First-principles data

Compound, Symmetry, Theory, Electron band mass [m0]
Cl4MgZn, No. 7, LAK, 0.45
Bi3S3SbTe3, No. 6, GLLB-SC, 0.23
W3MoSe5STe2, Pm, r2SCAN+D3(BJ), 0.70
Al3As3Ga3P2Sb, No. 8, r2SCAN, 0.21